Relaxed structures from a DFT study of a Ge vacancy near the interface of HfO2 on Ge(001)

They can include metastable forms and reference structures, such as a clean host or a free molecule. Learned potentials proposed many of the starting structures, and made any amorphous part.

A periodic cell (Ge87H4Hf37O86, charge -1, net moment 1 μB), relaxed in r2SCAN:
214
Lattice="11.3521 0 0 0 11.3521 0 -0.0988 -0.4446 27.7928" pbc="T T T"
Ge 11.067 8.766 0.446
Ge 0.318 2.461 0.458
Ge 8.156 5.512 0.5
Ge 5.862 7.928 0.494
Ge 2.637 0.084 0.567
Ge 5.081 3.221 0.636
Ge 3.278 4.989 0.657
Ge 8.763 11.295 0.667
Ge 9.796 7.017 1.676
Ge 7.055 9.778 1.708
Ge 4.175 1.371 1.93
Ge 1.426 4.085 1.942
Ge 4.185 6.879 1.932
Ge 1.284 9.908 1.933
Ge 6.912 4.082 2.005
Ge 10.072 1.385 2.06
Ge 11.249 5.594 3.163
Ge 2.743 8.403 3.246
Ge 8.449 8.396 3.247
Ge 5.622 11.201 3.198
Ge 8.459 2.731 3.342
Ge 2.735 2.651 3.447
Ge 5.61 5.57 3.451
Ge 11.335 11.233 3.502
Ge 7.037 1.237 4.688
Ge 9.87 4.206 4.71
Ge 1.319 6.964 4.661
Ge 4.189 9.815 4.682
Ge 4.171 4.111 4.798
Ge 7.045 7.025 4.767
Ge 9.834 9.778 4.76
Ge 1.373 1.287 4.909
Ge 5.625 2.667 6.143
Ge 2.72 5.547 6.132
Ge 11.273 8.357 6.142
Ge 11.253 2.758 6.186
Ge 8.456 5.597 6.172
Ge 5.594 8.42 6.157
Ge 2.81 11.189 6.225
Ge 8.417 11.207 6.157
Ge 4.133 6.978 7.538
Ge 4.238 1.278 7.622
Ge 9.819 1.303 7.573
Ge 1.343 4.146 7.605
Ge 7.028 4.125 7.559
Ge 9.866 6.979 7.624
Ge 1.326 9.768 7.59
Ge 7.017 9.819 7.601
Ge 5.551 5.536 8.941
Ge 11.232 -0.135 8.98
Ge 2.767 2.691 9.004
Ge 8.436 2.732 9.021
Ge 11.295 5.563 9.021
Ge 2.728 8.343 9.007
Ge 8.453 8.437 9.031
Ge 5.619 11.197 9.051
Ge 6.963 6.977 10.332
Ge 1.399 1.176 10.388
Ge 4.163 4.146 10.44
Ge 9.904 4.124 10.443
Ge 4.108 9.818 10.401
Ge 7.034 1.306 10.454
Ge 1.24 7.022 10.482
Ge 9.929 9.769 10.524
Ge 8.418 5.627 11.737
Ge 0.049 2.646 11.796
Ge 2.703 5.593 11.828
Ge 5.474 8.321 11.762
Ge 8.49 -0.085 11.891
Ge 5.549 2.672 11.86
Ge 2.456 10.869 11.92
Ge 0.213 8.663 12.085
Ge 3.914 1.222 13.054
Ge 7.125 4.083 13.127
Ge 6.863 9.871 13.087
Ge 9.865 7.061 13.166
Ge 1.304 4.174 13.285
Ge 3.907 7.115 13.338
Ge 9.996 1.333 13.361
Ge 5.668 5.638 14.313
Ge 5.278 -0.2 14.444
Ge 10.718 5.133 14.407
Ge 9.05 3.302 14.474
Ge 8.064 8.29 14.455
Ge 2.5 9.221 14.557
O 1.109 10.404 14.594
Ge 2.639 2.599 14.683
O 6.633 7.165 14.764
Ge 0.164 0.397 15.146
O 4.091 10.092 15.373
H 6.118 0.506 15.545
O 1.434 1.604 15.715
H 11.113 5.399 15.853
O 1.931 8.338 16.021
O 3.624 2.827 16.142
O 5.839 5.186 16.087
O 8.699 3.015 16.22
O 7.84 8.779 16.2
O 3.176 5.576 16.334
O 10.8 0.018 16.729
O 8.392 5.96 16.656
Hf 6.503 7.142 16.868
O 4.694 7.957 17.231
Hf 7.541 4.172 17.36
Hf 2.195 6.933 17.377
O 2.248 10.722 17.446
O 8.257 0.403 17.475
O 4.446 0.674 17.51
O 5.863 3.014 17.536
Hf 4.131 4.349 17.54
Hf 4.217 9.907 17.555
Hf 2.557 1.392 17.687
O 0.395 5.989 17.822
O 10.248 8.595 17.767
O 6.226 10.261 17.902
Hf 6.4 1.111 18.009
Hf 8.319 9.769 18.015
O 2.239 3.376 18.12
Hf 9.777 6.663 18.113
Hf 0.474 10.021 18.151
Hf 9.9 1.401 18.404
O 5.91 5.675 18.419
O 7.785 7.701 18.542
O 0.627 1.086 18.706
O 10.537 3.461 18.829
O 1.911 8.411 18.823
O 8.084 2.546 18.852
O 8.424 5.124 18.941
O 2.953 5.666 18.888
O 9.945 10.732 19.07
Hf 0.918 4.378 19.185
O 4.105 9.906 19.609
O 2.982 1.16 19.804
O 5.882 0.884 19.904
O 4.371 3.715 19.89
Hf 6.915 6.426 19.955
O 7.736 10.126 20.006
O 10.219 6.553 20.059
O 0.889 10.313 20.062
Hf 9.025 3.751 20.382
O 6.046 8.13 20.528
O 9.987 1.511 20.604
O 1.288 2.999 20.724
Hf 2.521 9.12 20.725
Hf 5.826 10.227 20.724
Hf 1.171 0.954 20.773
Hf 3.481 5.396 20.824
Hf 4.526 2.036 20.917
O 1.22 5.523 20.925
Hf 9.402 10.526 21.104
O 7.934 5.301 21.28
O 3.404 7.331 21.287
O 5.43 5.746 21.462
O 10.431 3.993 21.812
Hf 10.993 6.807 21.871
O 9.513 8.67 21.891
O 8.021 2.942 22.046
O 0.931 8.345 22.065
O 4.208 9.538 22.081
O 2.072 10.844 22.051
O 10.926 -0.126 22.316
O 5.427 0.36 22.302
O 8.289 0.229 22.402
O 3.181 1.763 22.422
Hf 5.176 7.737 22.386
O 3.025 4.44 22.526
O 5.336 3.136 22.573
Hf 0.988 3.961 22.551
Hf 6.801 4.486 22.736
O 6.759 9.3 22.685
Hf 9.676 1.879 22.764
O 0.394 2.065 23.267
O 9.55 6.482 23.311
O 6.805 6.752 23.317
Hf 3.646 -0.091 23.353
Hf 0.641 9.873 23.406
O 0.657 5.766 23.471
Hf 8.383 8.217 23.63
Hf 6.773 -0.165 23.868
Hf 3.814 3.262 23.973
O 4.627 7.502 24.308
O 2.471 9.822 24.285
O 9.549 3.401 24.377
O 10.38 9.036 24.405
O 9.465 0.937 24.607
O 1.8 3.696 24.618
O 7.366 4.65 24.658
O 5.022 10.473 24.682
O 4.828 4.755 24.822
O 3.071 1.416 24.886
O 6.899 1.609 24.875
O 8.024 9.9 24.883
Hf 9.34 5.407 25.015
O 0.371 -0.172 25.09
Hf 1.083 1.73 25.201
Hf 6.088 6.317 25.276
Hf 1.427 5.713 25.422
O 8.141 7.048 25.436
Hf 3.66 8.837 25.589
Hf 9.804 10.568 25.599
O 2.2 7.488 25.702
Hf 8.491 2.332 25.756
O 10.971 5.714 26.11
O 11.009 2.366 26.595
O 5.232 7.816 26.642
O 8.625 4.122 26.9
O 2.504 4.867 26.889
H 0.274 7.956 26.92
O 8.595 0.525 26.98
H 5.43 2.385 27.009
O 3.311 9.974 27.191
O 1.521 0.928 27.511
O 6.686 6.04 27.543
O 9.872 9.711 27.569

A periodic cell (Ge87H4Hf37O86, charge -1, net moment 1 μB), relaxed in r2SCAN:
214
Lattice="11.3521 0 0 0 11.3521 0 -0.0988 -0.4446 27.7928" pbc="T T T"
Ge 0.351 2.434 0.501
Ge 8.169 5.511 0.533
Ge 5.872 7.931 0.493
Ge 11.13 8.745 0.488
Ge 2.654 0.045 0.622
Ge 5.126 3.217 0.633
Ge 3.298 4.987 0.6
Ge 8.811 11.269 0.699
Ge 9.845 7.004 1.696
Ge 7.097 9.767 1.72
Ge 4.223 1.362 1.93
Ge 1.48 4.083 1.938
Ge 4.212 6.864 1.93
Ge 6.948 4.068 2.033
Ge 1.33 9.88 2.004
Ge 10.102 1.38 2.091
Ge 11.318 5.592 3.173
Ge 5.687 11.214 3.205
Ge 2.807 8.385 3.285
Ge 8.509 8.4 3.259
Ge 2.805 2.668 3.447
Ge 8.511 2.731 3.373
Ge 5.659 5.577 3.456
Ge 0.032 11.249 3.536
Ge 7.095 1.241 4.716
Ge 9.942 4.213 4.723
Ge 1.387 6.952 4.692
Ge 4.268 9.823 4.692
Ge 4.239 4.117 4.812
Ge 7.114 7.028 4.772
Ge 9.893 9.786 4.785
Ge 1.445 1.308 4.918
Ge 5.704 2.692 6.162
Ge -0.012 2.785 6.204
Ge 2.814 5.558 6.16
Ge 8.543 5.616 6.184
Ge 0.007 8.374 6.153
Ge 5.688 8.438 6.165
Ge 2.895 11.21 6.222
Ge 8.484 11.22 6.186
Ge 4.322 1.29 7.626
Ge 9.904 1.327 7.573
Ge 1.442 4.168 7.633
Ge 7.114 4.156 7.571
Ge 4.245 7.001 7.552
Ge 9.965 7.004 7.635
Ge 1.435 9.779 7.591
Ge 7.098 9.822 7.64
Ge -0.012 -0.114 8.946
Ge 2.884 2.713 9.021
Ge 8.522 2.761 9.016
Ge 0.063 5.613 9.039
Ge 5.676 5.592 8.976
Ge 2.86 8.372 9.024
Ge 5.694 -0.132 9.071
Ge 8.574 8.454 9.064
Ge 1.463 1.224 10.358
Ge 7.126 1.315 10.437
Ge 4.284 4.19 10.444
Ge 10.012 4.166 10.4
Ge 7.095 7.021 10.41
Ge 1.394 7.079 10.516
Ge 4.201 9.838 10.47
Ge 10.024 9.853 10.509
Ge 0.074 2.649 11.748
Ge 5.651 2.684 11.836
Ge 8.612 5.651 11.769
Ge 8.661 0.034 11.889
Ge 2.78 5.554 11.875
Ge 5.719 8.486 11.862
Ge 2.543 10.98 11.913
Ge 0.329 8.748 12.041
Ge 4.037 1.269 13.099
Ge 7.425 3.92 13.097
Ge 1.373 4.087 13.249
Ge 4.36 6.893 13.215
Ge 10.087 7.097 13.232
Ge 7.13 10.019 13.223
Ge 10.333 1.158 13.386
Ge 6.139 5.535 14.257
Ge 10.879 5.113 14.433
Ge 5.531 0.019 14.488
Ge 9.354 3.137 14.481
Ge 8.359 8.37 14.546
Ge 2.738 2.631 14.708
O 7.045 7.091 14.713
Ge 0.708 -0.038 15.235
O 4.47 10.317 15.385
H 6.294 0.963 15.47
Ge 3.798 7.53 15.506
O 1.675 1.582 15.79
O 3.815 3.453 15.796
H -0.029 5.359 15.864
O 6.076 5.164 16.036
O 9.012 2.852 16.271
O 2.62 8.557 16.342
O 8.223 8.653 16.349
O 3.193 6.06 16.372
O 10.824 0.021 16.63
O 5.098 8.107 16.615
O 8.575 5.844 16.825
Hf 6.777 7.015 16.858
O 11.28 8.175 17.091
O 7.978 0.328 17.199
Hf 7.643 4.01 17.319
Hf 4.009 10.012 17.325
O 4.26 0.747 17.451
O 5.817 3.103 17.543
Hf 4.098 4.472 17.545
O 2.014 10.705 17.542
Hf 1.69 7.116 17.578
O 0.198 5.78 17.863
Hf 6.256 1.15 17.959
Hf 2.334 1.345 17.957
Hf 9.807 1.541 17.955
O 2.245 3.4 17.951
Hf 9.836 6.979 18.124
Hf 8.09 9.888 18.152
Hf 0.129 10.004 18.189
O 6.019 10.266 18.16
O 5.576 5.914 18.338
O 7.668 7.631 18.576
O 0.443 1.281 18.74
O 8.048 2.365 18.703
O 10.364 3.496 18.794
O 2.72 5.713 18.812
O 9.673 -0.206 18.942
O 9.81 8.866 18.978
Hf 0.845 4.29 19.14
O 7.867 4.849 19.057
O 1.598 8.389 19.056
O 3.86 9.813 19.446
O 5.704 0.981 19.846
O 4.221 3.792 19.816
O 2.816 1.145 19.928
O 10.031 6.31 19.967
Hf 6.712 6.375 19.954
O 7.637 10.213 20.128
O 0.475 10.407 20.147
Hf 9.024 3.842 20.433
O 5.953 8.172 20.523
Hf 5.604 10.244 20.483
O 1.217 3.035 20.731
Hf 3.31 5.484 20.78
Hf 2.36 9.172 20.781
Hf 0.822 1.019 20.945
O 10.103 1.725 20.878
Hf 4.407 2.116 20.914
O 1.174 5.543 20.853
Hf 9.51 10.288 20.941
O 7.849 5.398 21.346
O 3.297 7.402 21.297
O 5.296 5.782 21.459
O 10.403 4.451 21.774
Hf 10.792 6.691 21.816
O 9.401 8.499 21.864
O 0.783 8.3 22.017
O 4.145 9.607 21.973
O 8.013 2.992 22.052
O 1.923 10.87 22.076
O 5.36 0.363 22.239
O 10.779 -0.271 22.396
O 8.304 0.068 22.397
Hf 5.11 7.778 22.384
O 3.143 1.791 22.461
Hf 0.886 4.027 22.526
O 2.934 4.463 22.486
O 5.258 3.166 22.554
Hf 9.452 1.692 22.787
Hf 6.729 4.518 22.756
O 6.68 9.198 22.827
O 0.31 2.025 23.066
Hf 3.578 -0.085 23.321
O 6.695 6.702 23.346
O 9.478 6.447 23.386
Hf 0.592 9.752 23.429
O 0.653 5.851 23.463
Hf 8.325 8.189 23.681
Hf 6.715 -0.248 23.758
Hf 3.666 3.263 23.946
O 2.489 9.696 24.177
O 4.545 7.5 24.314
O 9.604 3.416 24.422
O 10.329 8.944 24.436
O 1.64 3.685 24.568
O 7.227 1.529 24.69
O 7.318 4.63 24.681
O 4.946 10.535 24.674
O 9.808 0.972 24.755
O 2.844 1.394 24.848
O 4.754 4.727 24.801
O 8.042 9.947 24.888
Hf 0.83 1.673 25.046
Hf 9.269 5.396 25.066
O 0.452 -0.343 25.153
Hf 6.006 6.288 25.267
Hf 1.362 5.723 25.398
O 8.047 7.048 25.471
Hf 3.605 8.826 25.592
Hf 9.828 10.492 25.632
Hf 8.641 2.303 25.807
O 2.138 7.493 25.765
O 10.931 5.73 26.133
O 11.002 2.349 26.662
O 5.2 7.791 26.653
O 2.517 4.842 26.837
O 8.619 4.111 26.938
O 8.62 0.478 27.016
H 5.519 2.372 27.021
H 0.38 7.954 26.978
O 3.3 9.961 27.213
O 1.47 0.827 27.634
O 6.689 6.028 27.599
O 9.918 9.671 27.618

A periodic cell (Ge87H4Hf37O86), relaxed in r2SCAN:
214
Lattice="11.3521 0 0 0 11.3521 0 -0.0988 -0.4446 27.7928" pbc="T T T"
Ge 0.297 2.466 0.466
Ge 8.143 5.521 0.517
Ge 5.847 7.936 0.512
Ge 11.054 8.772 0.455
Ge 2.622 0.094 0.581
Ge 5.068 3.228 0.645
Ge 3.266 4.998 0.664
Ge 8.751 11.296 0.671
Ge 9.781 7.025 1.687
Ge 7.04 9.786 1.716
Ge 4.16 1.381 1.941
Ge 1.408 4.094 1.942
Ge 4.168 6.884 1.944
Ge 1.266 9.916 1.947
Ge 6.895 4.089 2.016
Ge 10.053 1.386 2.067
Ge 11.233 5.598 3.167
Ge 5.603 11.206 3.203
Ge 8.443 2.733 3.347
Ge 2.724 8.407 3.253
Ge 8.43 8.403 3.254
Ge 2.715 2.661 3.45
Ge 5.591 5.575 3.461
Ge 11.313 11.239 3.516
Ge 7.019 1.24 4.689
Ge 9.853 4.209 4.711
Ge 1.299 6.966 4.667
Ge 4.168 9.821 4.686
Ge 4.148 4.118 4.804
Ge 7.024 7.033 4.773
Ge 9.81 9.781 4.77
Ge 1.355 1.299 4.916
Ge 5.605 2.67 6.136
Ge 2.7 5.557 6.141
Ge 11.253 8.358 6.143
Ge 11.235 2.769 6.194
Ge 8.435 5.597 6.167
Ge 5.567 8.424 6.161
Ge 2.784 11.187 6.226
Ge 8.39 11.209 6.164
Ge 7.005 4.127 7.548
Ge 4.108 6.988 7.548
Ge 4.219 1.279 7.608
Ge 9.805 1.301 7.566
Ge 1.317 4.166 7.619
Ge 9.842 6.976 7.618
Ge 1.3 9.767 7.592
Ge 6.983 9.82 7.608
Ge 5.528 5.535 8.93
Ge 2.744 2.682 8.98
Ge 8.419 2.731 8.997
Ge 11.27 5.586 9.043
Ge 2.697 8.35 9.024
Ge 8.432 8.432 9.015
Ge 11.199 11.204 8.977
Ge 5.585 11.204 9.056
Ge 6.944 6.969 10.318
Ge 1.365 1.187 10.359
Ge 7.025 1.314 10.431
Ge 4.142 4.129 10.409
Ge 9.862 4.127 10.43
Ge 4.045 9.851 10.419
Ge 1.204 7.061 10.524
Ge 9.888 9.755 10.518
Ge 8.395 5.62 11.737
Ge 5.501 8.379 11.717
Ge 0.004 2.624 11.77
Ge 5.561 2.686 11.823
Ge 2.622 5.508 11.78
Ge 8.47 -0.089 11.872
Ge 2.412 10.943 11.938
Ge 0.143 8.684 12.142
Ge 3.948 1.239 13.007
Ge 7.127 4.059 13.117
Ge 3.962 7.011 13.131
Ge 6.867 9.862 13.104
Ge 9.845 7.022 13.186
Ge 10.063 1.218 13.34
Ge 1.262 4.117 13.285
O 2.72 8.059 13.876
Ge 5.696 5.625 14.346
Ge 5.234 -0.228 14.418
Ge 10.698 5.087 14.418
Ge 9.065 3.216 14.484
Ge 8.07 8.275 14.47
Ge 2.665 2.562 14.635
O 6.609 7.179 14.769
Ge 2.265 9.471 14.867
Ge 0.438 0.038 14.998
O 3.996 10.099 15.368
H 6.057 0.463 15.529
O 1.552 1.408 15.606
H 11.102 5.349 15.861
O 3.589 2.869 16.115
O 5.828 5.193 16.107
O 8.611 3.013 16.2
O 7.867 8.777 16.202
O 3.178 5.66 16.34
O 1.564 8.551 16.279
O 11.001 10.981 16.519
O 8.38 5.953 16.662
Hf 6.499 7.168 16.888
O 4.715 8.033 17.185
Hf 7.504 4.178 17.368
Hf 2.127 6.93 17.406
O 8.365 0.431 17.513
O 4.499 0.725 17.491
Hf 4.11 4.384 17.546
O 2.337 10.728 17.488
Hf 2.579 1.409 17.634
O 5.827 3.037 17.557
Hf 4.311 9.975 17.604
O 0.371 5.965 17.821
O 10.225 8.522 17.833
O 6.305 10.326 17.85
Hf 6.463 1.145 18.032
Hf 8.389 9.773 18.016
O 2.241 3.39 18.108
Hf 9.742 6.614 18.148
Hf 0.547 9.882 18.072
O 5.845 5.725 18.425
Hf 9.913 1.431 18.55
O 0.622 1.17 18.625
O 7.763 7.708 18.553
O 8.043 2.589 18.86
O 10.49 3.513 18.865
O 2.914 5.675 18.89
O 1.927 8.33 18.901
O 8.342 5.142 18.964
O 10.036 10.695 19.076
Hf 0.908 4.364 19.205
O 4.166 9.91 19.628
O 3.038 1.191 19.753
O 5.913 0.889 19.915
O 4.365 3.743 19.901
Hf 6.876 6.437 19.973
O 7.757 10.138 19.985
O 1.039 10.368 19.967
O 10.208 6.438 20.096
Hf 8.992 3.804 20.418
O 9.873 1.526 20.595
O 6.055 8.149 20.561
Hf 1.296 0.936 20.722
O 1.257 2.983 20.728
Hf 2.55 9.129 20.744
Hf 3.462 5.407 20.835
Hf 5.873 10.244 20.785
Hf 4.563 2.059 20.919
O 1.216 5.508 20.937
Hf 9.407 10.515 21.108
O 7.912 5.339 21.318
O 3.404 7.333 21.325
O 5.414 5.756 21.487
O 10.411 3.938 21.85
Hf 10.995 6.818 21.887
O 9.512 8.657 21.881
O 0.922 8.376 22.048
O 7.994 2.965 22.068
O 4.223 9.552 22.102
O 2.089 10.842 22.057
O 10.95 -0.105 22.264
O 5.443 0.382 22.327
O 8.289 0.219 22.409
O 3.167 1.756 22.373
Hf 5.171 7.745 22.411
O 3.014 4.431 22.523
O 5.329 3.143 22.58
Hf 0.979 3.949 22.566
O 6.77 9.321 22.695
Hf 9.665 1.899 22.775
Hf 6.782 4.507 22.77
O 0.369 2.079 23.327
O 9.555 6.49 23.33
O 6.801 6.77 23.341
Hf 3.657 -0.078 23.365
Hf 0.642 9.903 23.4
O 0.656 5.767 23.467
Hf 8.386 8.225 23.643
Hf 6.785 -0.144 23.902
Hf 3.814 3.276 23.976
O 4.624 7.518 24.331
O 2.469 9.842 24.293
O 9.526 3.41 24.395
O 10.375 9.062 24.388
O 9.427 0.937 24.606
O 1.806 3.708 24.63
O 7.356 4.669 24.689
O 5.028 10.485 24.696
O 4.829 4.772 24.801
O 3.079 1.429 24.868
O 6.876 1.632 24.901
O 8.017 9.897 24.907
Hf 9.334 5.416 25.035
O 0.361 -0.152 25.088
Hf 1.087 1.743 25.224
Hf 6.087 6.337 25.3
Hf 1.427 5.726 25.426
O 8.141 7.063 25.453
Hf 3.65 8.852 25.603
Hf 9.799 10.58 25.605
O 2.189 7.505 25.703
Hf 8.479 2.345 25.775
O 10.974 5.721 26.117
O 10.99 2.368 26.602
O 5.217 7.828 26.662
O 8.622 4.131 26.922
O 2.511 4.886 26.891
H 0.265 7.96 26.932
O 8.585 0.53 26.988
H 5.416 2.387 27.02
O 3.296 9.988 27.204
O 1.509 0.938 27.521
O 6.676 6.052 27.558
O 9.863 9.717 27.575

A periodic cell (Ge87H4Hf37O86), relaxed in r2SCAN:
214
Lattice="11.3521 0 0 0 11.3521 0 -0.0988 -0.4446 27.7928" pbc="T T T"
Ge 0.316 2.406 0.465
Ge 8.133 5.475 0.523
Ge 5.845 7.896 0.51
Ge 11.054 8.718 0.473
Ge 2.619 0.025 0.619
Ge 5.062 3.168 0.647
Ge 3.26 4.94 0.632
Ge 8.76 11.258 0.677
Ge 9.773 6.978 1.704
Ge 7.042 9.747 1.717
Ge 1.411 4.049 1.937
Ge 4.156 6.833 1.924
Ge 4.157 1.332 1.96
Ge 6.888 4.035 2.019
Ge 1.266 9.844 1.973
Ge 10.052 1.355 2.072
Ge 11.233 5.543 3.176
Ge 5.61 11.162 3.217
Ge 2.723 8.338 3.271
Ge 8.424 8.366 3.264
Ge 8.437 2.689 3.36
Ge 2.713 2.623 3.459
Ge 5.581 5.532 3.451
Ge 11.309 11.198 3.513
Ge 7.02 1.198 4.713
Ge 9.849 4.163 4.727
Ge 1.303 6.896 4.692
Ge 4.16 9.777 4.685
Ge 4.15 4.077 4.813
Ge 7.009 6.992 4.771
Ge 9.812 9.745 4.776
Ge 1.346 1.254 4.915
Ge 11.257 8.315 6.144
Ge 5.599 2.634 6.155
Ge 11.232 2.712 6.208
Ge 2.7 5.482 6.18
Ge 8.43 5.567 6.168
Ge 5.55 8.383 6.161
Ge 2.783 11.156 6.224
Ge 8.405 11.175 6.182
Ge 4.191 1.251 7.627
Ge 9.817 1.261 7.611
Ge 7.007 4.096 7.554
Ge 4.101 6.947 7.565
Ge 9.848 6.943 7.615
Ge 1.308 9.732 7.59
Ge 6.974 9.784 7.59
Ge 1.313 4.074 7.662
Ge 5.529 5.501 8.942
Ge 8.422 2.718 9.015
Ge 11.264 5.532 9.036
Ge 2.662 8.294 9.036
Ge 8.431 8.41 8.991
Ge 11.208 11.127 9.009
Ge 5.603 11.202 9.032
Ge 2.732 2.605 9.088
Ge 7.002 6.916 10.294
Ge 7.014 1.301 10.431
Ge 4.161 9.717 10.356
Ge 1.3 1.1 10.495
Ge 4.12 4.142 10.455
Ge 9.895 4.085 10.454
Ge 1.147 7.022 10.533
Ge 9.84 9.728 10.522
Ge 8.428 5.595 11.746
Ge 5.591 8.305 11.715
Ge 5.603 2.74 11.832
Ge 2.606 5.549 11.843
Ge 8.515 -0.01 11.854
Ge 11.29 2.583 11.873
Ge 2.897 11.11 11.921
Ge 0.058 8.636 12.125
Ge 6.958 9.879 13.031
Ge 4.143 1.377 13.234
Ge 7.136 4.091 13.169
Ge 4.059 7.006 13.171
Ge 9.832 7.001 13.22
Ge 1.249 4.113 13.316
O 2.413 10.121 13.386
Ge 10.006 1.206 13.475
Ge 5.727 5.661 14.348
Ge 5.481 -0.203 14.48
Ge 9.033 3.219 14.495
Ge 10.675 5.076 14.452
Ge 8.079 8.301 14.474
Ge 3.123 8.903 14.467
Ge 2.595 2.58 14.733
O 6.603 7.227 14.782
Ge 0.328 -0.013 15.218
O 4.361 9.97 15.361
H 6.336 0.429 15.6
O 1.481 1.504 15.704
O 2.104 8.38 15.794
H 11.083 5.355 15.893
O 3.632 2.85 16.146
O 5.808 5.241 16.107
O 7.843 8.828 16.195
O 8.686 3.042 16.253
O 3.167 5.593 16.254
O 8.357 6.012 16.66
O 10.753 0.139 16.812
Hf 6.507 7.19 16.904
Hf 2.294 7.013 17.305
O 4.622 7.938 17.258
Hf 7.568 4.212 17.423
O 2.228 10.758 17.399
O 8.224 0.456 17.503
O 4.432 0.676 17.485
O 5.876 3.047 17.532
Hf 4.136 4.383 17.498
Hf 4.181 9.915 17.619
Hf 2.543 1.425 17.693
O 10.249 8.713 17.74
O 0.451 6.1 17.776
O 6.205 10.264 17.894
Hf 6.371 1.142 18.022
Hf 8.309 9.832 18.023
O 2.231 3.427 18.086
Hf 9.821 6.759 18.075
Hf 0.444 10.14 18.198
Hf 9.908 1.464 18.375
O 5.983 5.703 18.434
O 7.794 7.763 18.538
O 0.627 1.098 18.744
O 1.988 8.513 18.736
O 10.572 3.51 18.768
O 3.035 5.741 18.8
O 8.103 2.616 18.88
O 8.519 5.198 18.958
Hf 0.932 4.457 19.14
O 9.912 10.817 19.157
O 4.113 9.958 19.643
O 2.961 1.196 19.811
O 5.868 0.91 19.92
O 4.366 3.733 19.85
Hf 6.967 6.481 19.976
O 10.275 6.776 19.984
O 7.707 10.144 20.014
O 0.893 10.344 20.095
Hf 9.112 3.811 20.397
O 6.059 8.163 20.553
O 10.075 1.71 20.676
O 1.279 3.06 20.684
Hf 2.507 9.135 20.732
Hf 1.127 1.017 20.822
Hf 3.509 5.437 20.763
O 1.349 5.597 20.847
Hf 5.819 10.257 20.77
Hf 4.503 2.07 20.906
Hf 9.365 10.422 21.143
O 7.96 5.342 21.29
O 3.436 7.367 21.251
O 5.456 5.77 21.453
O 10.546 4.501 21.648
Hf 10.946 6.754 21.853
O 9.45 8.597 21.919
O 0.914 8.341 22.033
O 8.131 3.012 22.079
O 4.189 9.552 22.101
O 2.044 10.872 22.085
O 10.878 -0.162 22.303
O 5.42 0.365 22.342
O 8.268 0.202 22.406
O 3.175 1.778 22.419
Hf 5.17 7.745 22.399
Hf 1.028 4.046 22.486
O 3.064 4.454 22.476
O 5.362 3.144 22.564
Hf 6.815 4.512 22.733
O 6.746 9.296 22.734
Hf 9.622 1.781 22.775
O 0.357 2.109 23.126
O 6.796 6.744 23.343
Hf 3.626 -0.088 23.372
O 9.563 6.469 23.38
Hf 0.65 9.838 23.393
O 0.754 5.839 23.451
Hf 8.373 8.184 23.696
Hf 6.744 -0.198 23.917
Hf 3.802 3.27 23.947
O 4.616 7.497 24.322
O 2.474 9.778 24.283
O 9.584 3.378 24.388
O 10.39 9.014 24.416
O 1.775 3.702 24.544
O 9.512 0.905 24.635
O 7.358 4.636 24.661
O 5.001 10.486 24.724
O 4.808 4.749 24.823
O 3.003 1.423 24.871
O 6.951 1.587 24.884
O 8.042 9.895 24.917
O 0.393 -0.174 25.053
Hf 1.014 1.759 25.099
Hf 9.325 5.378 25.055
Hf 6.067 6.296 25.292
Hf 1.437 5.708 25.408
O 8.124 7.027 25.481
Hf 3.647 8.819 25.619
Hf 9.841 10.533 25.622
Hf 8.534 2.303 25.781
O 2.205 7.469 25.779
O 10.986 5.681 26.101
O 11.022 2.327 26.595
O 5.23 7.794 26.656
O 2.509 4.775 26.847
O 8.622 4.096 26.92
O 8.616 0.496 26.997
H 5.42 2.318 27.027
H 0.263 7.898 26.951
O 3.309 9.943 27.231
O 1.474 0.827 27.575
O 6.664 6.001 27.566
O 9.878 9.674 27.592
